Calculated properties

gaseous TeI4, name: tellurium tetraiodide; ωB97X-D3(BJ); Hirshfeld charge on Te 0.42 e; Hirshfeld q_min(I) -0.25 e; highest Hirshfeld charge on any I atom 0.04 e